{"formula": "rutile titanium(IV) oxide", "sg": "P4₂/mnm", "case": "Al on the Ti site next to Ga on the Ti site (AlTi–GaTi), charge -1, spin 1/2, about C1 symmetry, nucleus: O with 2 Ti at 1.89 to 1.99 Å and 1 Al at 1.94 Å, 2.69 Å from the atom with the most spin, mean of 2 alike", "xc": "PBEsol on HSE06 geometries", "remark": "this charge is never the stable one", "¹⁷O isotropic hyperfine coupling constant [MHz]": -3.32, "¹⁷O dipolar hyperfine coupling T (A∥ = a_iso + 2T) [MHz]": -6.08, "net spin within the atom's Voronoi cell [electrons]": 0.038}